Simulation summary

pristine monoclinic HfO2(001), surface Hf atom (bonded to 4 O, and to 5 C of the adsorbate; 0.7 Å below the adsorbate-free surface's top heavy atom) beside intact adsorbed Ru(EtCp)2, surface concentration Γ = 0.95 nm⁻² / r2SCAN ΔSCF on r2SCAN+rVV10 geometries (remark: its lab check passed, but had no case like this; the surface is metastable, as it has a lower form; partly dissociated, with a bond stretched by over 18%; a bond of the surface opens; less sure for a transition metal in a compound) / binding energy offset of the hafnium 4f7/2 photoemission peak from the substrate's own peak: -0.26 eV / initial-state Hf 4f7/2 chemical shift referenced to the substrate signal: -0.05 eV / relaxation contribution to the Hf 4f7/2 chemical shift with respect to the substrate peak: -0.21 eV
hydroxylated β-Ga2O3(010), with 5.8 terminal OH and 5.8 bridging OH per nm², Hf atom (in C8H26HfN4; bonded to 4 N, and to 2 O of the surface) of reacted Hf(NMe2)4 (turned into C8H26HfN4 (with H2 from the slab, on O)), coverage 0.73 per nm² / HSE06 ΔSCF on r2SCAN+rVV10 geometries (remark: not checked against measurements; other products may be lower; less sure for a transition metal in a compound) / ΔEb(Hf 4f7/2) with respect to Hf with 4 N nearest neighbors in gaseous Hf[N(CH3)2]4: 1.33 eV